Simulation summary

formula, space group, system, method, result
AlBC₂In₂, "P6̄m2, No. 187", at 2 GPa, vdW-DF2, density of states within about 0.2 eV of the Fermi level 0.272 states/eV per atom
Hf4CN2, I-4m2, "-2.25% uniaxial strain along [110], other dimensions held", DFT (r2SCAN), "density of states within about 0.2 eV of the Fermi level 0.512 states/eV per atom; energy relative to the unstrained cell 8.107 meV/atom; uniaxial stress, positive in tension -8.814 GPa"